Computed values

r²SCAN run on HfCoGa5 (No. 123) finished: magnetic moment per atom = 0.0 Bohr magnetons per atom
r²SCAN run on AlSI (No. 11) finished: magnetic moment per atom = 0.0 Bohr magnetons per atom
r²SCAN run on CdAl4P4Se (No. 82) finished: magnetic moment per atom = 0.0 Bohr magnetons per atom
r²SCAN+rVV10 run on CuTaF6 (No. 132) finished: magnetic moment per atom = 0.0 Bohr magnetons per atom
r²SCAN run on K3GaF6 (Fm-3m) finished: magnetic moment per atom = 0.0 Bohr magnetons per atom
r²SCAN run on CsNiO2 (No. 12) (remark: the magnetic order is undecided) finished: magnetic moment per atom = 0.0 Bohr magnetons per atom
vdW-DF-cx run on alpha-GaGeTe finished: magnetic moment per atom = 0.0 Bohr magnetons per atom
r²SCAN run on PuRh3B2 (No. 191) finished: magnetic moment per atom = 0.0 Bohr magnetons per atom